Formula, Case, Method, Remark, log10 uptake rate on W(110) minus log10 uptake rate on Si₃N₄ at 150 °C, log10 uptake rate on W(110) minus log10 uptake rate on Si₃N₄ at 250 °C, log10 uptake rate on W(110) minus log10 uptake rate on Si₃N₄ at 350 °C
bare W(110) versus amorphous Si3N4 with 4.3 NH2 and 4.3 NH per nm², "initial uptake of tris(acetylacetonato)ruthenium with no inhibitor, precursor at 10 Pa", transition-state theory on rev-vdW-DF2//r2SCAN+rVV10 (no better than guessing on published processes), "this method missed its lab check on sticking probabilities; first steps on ideal surfaces, not a film's selectivity; one patch of a glass that a learned potential made; the slab has a lower form; this approach missed its lab check on selectivity; uptake on W(110) may be too high", 16.0, 14.4, 13.3